Calculated properties

compound  symmetry  functional  result
Zn8ZrTi7N16  P1  r²SCANh  ΔEf -1.09 eV atom⁻¹
HfVGe  P4/nmm  DFT-PBEsol  calculated energy gap 0.00 eV
YNi6Ge4 (10-14)  R-3m  DFT-r2SCAN  work function φ 4.25 eV
CuGa5Se8 (001)  P-42m  r²SCAN+rVV10  γ_surf 0.39 J m-2